Computed values

We ran r2SCAN+rVV10 on the etch step (*Si)2(*SiCl)SnCl + HCl(g) → (*Si)(*SiCl)SnCl2 + *SiH (HCl breaking the Sn-Si back bond; Sn in place of the reacting Si atom) on Cl-terminated Si(100)-(2×1) (one Cl per dimer atom) (simulation cell of 1.18 nm²) (remark: this method missed its lab check on barriers; a higher saddle may lie on the way; a lower path may exist) and found that its barrier height ΔE‡ above the adsorbed pre-reaction complex is 1.55 eV, its relative TS energy (separated reactants = 0) is 1.34 eV, its reverse activation energy is 1.18 eV and its overall activation barrier ΔE‡ (largest uphill difference between any state and a subsequent one) is 1.55 eV.

When a Zn atom (bonded to 4 O; 3.67 Å from the defect) at an O vacancy holding one H (charge +1; as H on metal; the missing O was bonded to 2 Ga and 1 Zn; nearest metals Ga at 1.7 Å, Zn at 2.9 Å, Ga at 3.0 Å, Zn at 3.4 Å and Zn at 3.4 Å) in amorphous Ga-Zn oxide (Ga:Zn = 1:2) is calculated with r²SCAN (remark: such values missed their lab check; a learned potential made the glass), the ⁶⁷Zn quadrupolar coupling constant C_Q is 17.6 MHz and the quadrupole asymmetry parameter η is 0.64.

We ran r2SCAN+rVV10 on Cu(100) + 15.8 O/nm² (adsorbed on the bare surface) (surface area of 1.01 nm² per cell) (remark: a rebuilt layer, which a real surface needn't reach; r2SCAN+rVV10's magnetism here may be an artefact) and found that its Bader charge state (average net charge) of newly added O attached to 3 Cu is -1.07 e and its ⟨d(O–Cu)⟩ for added O bonded to 3 Cu is 1.817 Å.

We ran GGA-PBEsol on the band of the antisymmetric Si-O stretch of O bonded to two Si (one mode per cell) at the reacting site after the step O-H* + Si2Cl6 → O-Si(SiCl3)Cl2* + HCl (SiCl3 = trichlorosilyl) on OH-terminated amorphous SiO2 (4.1 OH nm⁻²) (in-plane cell area of 1.5 nm²) (remark: one small patch, and a learned potential made the glass; the product may have lower forms) and found that its average interatomic distance in the bonds that stretch is 1.625 Å.

When the HF-assisted [B(OH)3-F]⁻ + H2O reaction (B–F bond cleavage, aqueous) (with 3 extra water molecules treated explicitly, 1 mol L⁻¹ etchant, via a dissociative pathway) is calculated with r2SCAN-D4/SMD//B3LYP-D4 (remark: this method missed its lab check; the change with temperature is unreliable), the log10 of the per-bond transition state theory rate in s⁻¹ at 80 °C in 1 M etchant is 7.4.

When the vapor-phase ligand metathesis of IrCl3 with Si2H6 giving IrHCl2 and SiH3SiH2Cl is calculated with ωB97X-D3(BJ), the length of the reacting Ir–Cl bond in the first reactant is 2.18 Å, the Ir–Cl Mayer bond order in the first reactant (reacting bond) is 1.14, the Ir Hirshfeld charge (first reactant) is 0.28 e, the length of the reacting Si–H bond in the second reactant is 1.49 Å, the MBO of the reacting Si–H bond in reactant 2 is 0.95 and the partial atomic charge (Hirshfeld) on the reacting silicon of the second reactant is 0.2 e.

When an O atom (bonded to 2 In, 1 Ga and 1 Zn; to 2 In and 2 Zn without the defect; 3.36 Å from the defect) at an O vacancy holding two H (charge +2; as one H on metal and a hydroxyl; the missing O was bonded to 1 In, 1 Ga and 2 Zn; nearest metals Ga at 1.9 Å, Zn at 2.1 Å, Zn at 2.5 Å, In at 2.6 Å and Ga at 3.5 Å) in amorphous phase of InGaZnO4 (3 K/ps quench) is calculated with r²SCAN (remark: such values missed their lab check; a learned potential made the glass; includes a lasting rearrangement of the glass), the electric quadrupole coupling constant C_Q of the O-17 nucleus is -2.14 MHz and the quadrupole asymmetry parameter η is 0.46.

We ran ωB97M-V/SMD//B3LYP-D4 on the aqueous cleavage of the Ge-O bond of GeCl3-OGeH3 (a cluster model of GeO2) by acid hydrolysis with H3O⁺ (3 further explicit waters, etchant at 1 mol/L, associative path) (remark: this method missed its lab check; in ωB97M-V/SMD it lies below a neighboring minimum, so is no barrier from that side) and found that its Gibbs energy ΔG of transition state 2 (transfer of hydrogen) relative to the infinitely separated reactants at 25 °C is 58.4 kJ/mol and its free energy of the H-transfer transition state TS3 relative to the isolated reactants at 25 °C is 58.1 kJ/mol.

We ran PBEsol (partly with r2SCAN force constants) + T-matrix and Boltzmann transport on a Se_O center in sapphire (Al2O3) (defect charge q = 0, n_def = 1 × 10^20 cm^-3, orientation-averaged) (remark: the same calculation in r2SCAN missed its lab check) and found that its relative reduction in κ_ph (300 K) is 29 % and its additional thermal resistivity at 300 K is 11 m K/kW.

We ran ωB97M-V//ωB97X-D3(BJ) on the homogeneous gas-phase reaction in which Si(CH3)3(N(CH3)2) exchanges a ligand with AlH3 to yield SiH(CH3)2(N(CH3)2) and AlH2(CH3) (remark: not checked against measurements) and found that its ΔH of reaction at 298 K is 3.5 kJ/mol, its reaction free energy ΔG at 100 °C and 1 bar is -8.7 kJ/mol, its reaction free energy ΔG at 200 °C and 1 bar is -11.6 kJ/mol, its reaction free energy ΔG at 300 °C and 1 bar is -14.3 kJ/mol and its reaction free energy ΔG at 400 °C and 1 bar is -17.0 kJ/mol.

We ran r²SCAN on an O atom (neighbours Ga at 1.85 Å (which has 4 O), Zn at 1.94 Å (3 O), Zn at 2.02 Å (4 O), Zn at 2.09 Å (3 O); 2.77 Å from the defect) at an O vacancy (charge +1; the missing O was bonded to 4 Zn; nearest metals Zn at 1.9 Å, Zn at 1.9 Å, Zn at 2.1 Å, Zn at 2.8 Å and Ga at 3.3 Å) in a-Ga-Zn-O (cation ratio Ga:Zn = 1:1) (remark: not checked against measurements; a learned potential made the glass; this form is never the stable one in HSE06) and found that its isotropic component of the ¹⁷O hyperfine tensor is -76.0 MHz, its oxygen-17 principal hyperfine parameter A of smallest magnitude is -64.0 MHz, its ¹⁷O hyperfine tensor eigenvalue of second-largest magnitude is -64.0 MHz and its largest-magnitude ¹⁷O A-tensor principal component is -100 MHz.

We ran r2SCAN+rVV10 on a short-circuited SrIrO3/PbTiO3/SrIrO3 (001) capacitor with a tetragonal P4mm film and SrO-terminated electrodes (17 cation planes thick, ending in TiO2, cubic perovskite SrIrO3 strained to fit the film, abrupt single-domain model, at the interface that the polarization points toward) (remark: not checked against measurements) and found that its surface density of contacts between the film's Ti and the electrode's Sr is 26.6 per nm², its smallest interatomic separation between film-side Ti and electrode-side Sr is 3.40 Å, its average contact length d_avg from titanium in the film to strontium in the electrode is 3.40 Å, its surface density of contacts between the film's Pb and the electrode's Sr is 6.6 per nm², its smallest interatomic separation between film-side Pb and electrode-side Sr is 3.96 Å and its average contact length d_avg from lead in the film to strontium in the electrode is 3.96 Å.

We ran transition-state theory on HSE06-D3(BJ)//r2SCAN+rVV10 on the reaction C4H9S* + H2O → BuSH + OH* at a full inhibitor layer of butanethiol (bound by BuSH + OH* → C4H9S* + H2O; 3.1 per nm²) on a-Ta2O5 with a surface OH coverage of 4.7 per nm² (1.27 nm² slab cell, gas phase at 10 Pa) (remark: r2SCAN+rVV10 missed its lab check on layers' densities and losses; one patch of a glass that a learned potential made; the slab has a lower form) and found that its log10 of the site-normalized net reaction rate in s⁻¹ at 150 °C, with competing channels neglected is 2.6, its log10 of the site-normalized net reaction rate in s⁻¹ at 250 °C, with competing channels neglected is 2.3, its log10 of the site-normalized net reaction rate in s⁻¹ at 350 °C, with competing channels neglected is 2.0 and its log10 of the site-normalized net reaction rate in s⁻¹ at 450 °C, with competing channels neglected is 1.9.

We ran r2SCAN + one-dimensional multiphonon theory with HSE06 coupling on a C_i center in AlN (spin magnetic moments of 1 and 0 μB in charge states -1 and -2, respectively, metastable in charge state -2) (remark: such values missed their lab check badly, and real capture can be far faster) and found that its direct multiphonon electron capture cross-section at 300 K, charge state -1 is 2.3e-17 cm².

We ran optB88-vdW//rev-vdW-DF2 on C2H2 adsorbed on Rh(111) precovered with 3.0 CHC per nm² (1.01 nm² cell) (remark: the same calculation in rev-vdW-DF2 missed its lab check on clean surfaces) and found that its adsorption energy (negative values indicate binding) is -2.54 eV and its E_ads − E_ads(clean surface), positive if weaker is 0.18 eV.

When the F–Sb pair (neutral atoms, isolated) (pair energy minus the sum of the isolated-atom energies, lowest state found) is calculated with scalar-relativistic Hartree-Fock (remark: not checked against measurements), the E_int at R = 0.5 Å is 921.6 eV, the E_int at R = 0.6 Å is 519.6 eV, the E_int at R = 0.7 Å is 310.4 eV, the E_int at R = 0.8 Å is 195.5 eV, the E_int at R = 0.9 Å is 126.5 eV and the E_int at R = 1 Å is 77.75 eV.

We ran r²SCAN on vacancy-mediated Co diffusion in Ti2N [P42/mnm] (Ti-site substitutional–vacancy pair, vacancy also on the Ti site) and found that its m_Co, lowest-energy state is 1.22 μB, its ground-state relaxation volume is -7.6 Å3 and its d_min(Co-N) in the lowest-energy configuration is 1.98 Å.

We ran HSE on a V_O center in monoclinic ZrO2 [P21/c] (at the O site with 4 Zr neighbors (average distance 2.21 Å), spin moment 1 μB in the +1 charge state and 0 μB in the 0 charge state, with the +1 charge state in a metastable structure) (remark: the host also self-traps holes; such values missed their lab check) and found that its photoluminescence linewidth at 0 K for recombination of a valence-band hole with the defect in charge state 0 is 0.50 eV.

When an In atom (bonded to 5 O at 2.06 to 2.21 Å) in amorphous indium gallium zinc oxide with an atomic ratio of In:Ga:Zn = 2:2:1 (undefected host, quenched structure no. 6) is calculated with r2SCAN with semicore states (remark: such values missed their lab check, which had only other elements; a learned potential made the glass; the sign means little, as η is near 1), the ¹¹⁵In quadrupolar coupling constant C_Q is 229 MHz.

We ran r2SCAN molecular dynamics on one impact of a neutral 25 eV Ar atom on Mo(110), with half a layer of O in threefold hollows (2×1) (incident along the normal, aimed at a point 0.1 Å from the highest Mo atom, on a line that passes 1.77 Å from O 1.1 Å above the top and 1.78 Å from O 1.1 Å above the top, slab at 0 K, depths below the host's highest atom, negative above it) (remark: one trajectory, not a mean) and found that its rise in potential energy 1.2 fs into the simulation is -0.03 eV, its rise in potential energy 7.1 fs into the simulation is 0.03 eV, its rise in potential energy 13 fs into the simulation is 0.65 eV, its rise in potential energy 19.1 fs into the simulation is 3.22 eV, its rise in potential energy 27.8 fs into the simulation is 16.75 eV and its rise in potential energy 29.3 fs into the simulation is 17.37 eV.

When F on O's site in amorphous In-Ga-Zn oxide (In:Ga:Zn = 4:1:1) (at an O site originally bonded to Ga at 2.07 Å, In at 2.18 Å, In at 2.19 Å, In at 2.20 Å, Fermi level at the conduction band minimum, against ½F2 and ½O2) is calculated with HSE (remark: a learned potential made the glass; not checked against measurements; one site in one model), the formation energy in charge state +1 is -1.58 eV and the formation energy in charge state -1 is 1.97 eV.

We ran GGA-PBEsol on the rutile polymorph of TiO2 (film orientation: (001), biaxial strain: +0.5%, SG: I212121) (remark: not checked against measurements; its symmetry isn't settled) and found that its strain energy with respect to the stress-free structure is 1.7 meV per formula unit and its mean of the two in-plane principal stresses (tension taken as positive) is 1.6 GPa.

When a Pb_Zr center in ordered Hf0.5Zr0.5O2 [Cmmm] is calculated with HSE (remark: this charge state isn't settled), the distance between Pb and its nearest neighbor O in the +1 charge state is 2.11 Å, the displacement of Pb from the lattice site in charge state +1 is 0.13 Å, the distance between Pb and its nearest neighbor O in the 0 charge state is 2.13 Å, the displacement of Pb from the lattice site in charge state 0 is 0.00 Å, the distance between Pb and its nearest neighbor O in the -2 charge state is 2.33 Å and the displacement of Pb from the lattice site in charge state -2 is 0.00 Å.

We ran r2SCAN+rVV10 on Pca2₁ Hf0.5Zr0.5O2:N (9.38% anion-site substitution, 4.69% of O sites vacant for charge compensation) (mechanically free, single Hf16Zr16O55N6 SQS, monodomain, long axis as 1, polarization as 3, sign of P taken from the fluorite reference) (remark: not checked against measurements; a more distorted form of the stress-free polar phase is lower) and found that its C44 is 72 GPa, its C55 is 72 GPa and its C66 is 102 GPa.

When the vapor-phase ligand metathesis of NbF5 with SiH2Cl2 giving NbHF4 and SiHCl2F is calculated with ωB97X-D3(BJ), the length of the reacting Nb–F bond in the first reactant is 1.87 Å, the Nb–F Mayer bond order in the first reactant (reacting bond) is 0.93, the Nb Hirshfeld charge (first reactant) is 1.16 e, the length of the reacting Si–H bond in the second reactant is 1.47 Å, the MBO of the reacting Si–H bond in reactant 2 is 0.94 and the silicon partial charge in reactant 2 (Hirshfeld scheme) is 0.35 e.

When decomposition of adsorbed CCHCHCC(C)O to adsorbed CCHCHC and adsorbed CCO on the Ir(111) surface is calculated with harmonic transition-state theory on RPBE//rev-vdW-DF2, the log10 of the forward rate coefficient in s⁻¹ at 200 °C is 4.8, the log10 of the forward rate coefficient in s⁻¹ at 300 °C is 6.3, the log10 of the forward rate coefficient in s⁻¹ at 400 °C is 7.3 and the base-10 logarithm of the per-site reverse rate constant in s⁻¹ at 300 °C and unit coverages is 1.7.

We ran r2SCAN+rVV10 on Hf0.5Zr0.5O2, tetragonal, S.G. P42/nmc (cell and ions relaxed to zero stress, single Hf16Zr16O64 SQS cell) and found that its effective coordination number of hafnium is 6.6, its average length of bonds to Hf is 2.140 Å, its effective coordination number of zirconium is 6.7, its average length of bonds to Zr is 2.154 Å, its effective coordination number of oxygen is 3.3 and its average length of bonds to O is 2.147 Å.

When an isolated pair of neutral Ar and La atoms (lowest electronic state found, spin-unrestricted) is calculated with scalar-relativistic r2SCAN, the expectation value of the total spin-squared operator S² at r = 3.25 Å is 3.75 and the expectation value of the total spin-squared operator S² at r = 3.5 Å is 3.75.

When the band of the wag of PH2 bonded to P (one mode per cell) at the reacting site after the step PH3(g) + H* → PH2* + H2(g) (at a surface P atom; with one H on each dimer) on H-covered In0.5Ga0.5P(001)-2×2 (1.3 nm² cell) is calculated with GGA-PBEsol (remark: not checked against measurements; the product may have lower forms), the infrared intensity per cell for polarization perpendicular to the surface is 0.8 km/mol.

When H-MoSTe on MoSe2 (bilayer, AbA CaC, S-Mo-Te bottom to top) (stacking order: bottom → top, anions: uppercase, in-plane lattices: strained to match) is calculated with HSE06-D3(BJ) on r2SCAN+rVV10 geometries (remark: not checked against measurements; sensitive to the layer spacing, which this method didn't relax), the total energy referenced to the AbA BcB-stacked structure is 12.95 meV per unit cell.

We ran DD-PBE0 on interstitial O in amorphous In-Ga-Zn-O with an In:Ga:Zn atomic ratio of 1:3:6 (at a site where it rests at charge 0 as a peroxide ion, with O bonded to Ga at 1.95 Å, Zn at 2.00 Å, Zn at 2.23 Å, and O bonded to In at 2.31 Å, In at 2.36 Å, Fermi level at the conduction band minimum, against ½O2) (remark: a learned potential made the glass; not checked against measurements, and a related check on crystals missed; a single hole may be bound too weakly; one site in one model) and found that its formation energy in charge state -1 is -0.04 eV.

We ran DFT-LDA on wurtzite-type Al0.67Sc0.33N containing O at 12.5% of anion sites and charge-balancing cation vacancies at 4.17% of cation sites (zero stress, single Al30Sc16N42O6 SQS, homogeneous polarization switching via the nonpolar h-BN-like phase) (remark: the same calculation in r2SCAN+rVV10 missed its lab check; real films switch at far lower fields) and found that its E_c (intrinsic, max. path slope, forward) is 9.1 MV/cm and its theoretical intrinsic coercivity from the steepest slope of the polarization-reversal path, backward is 8.6 MV/cm.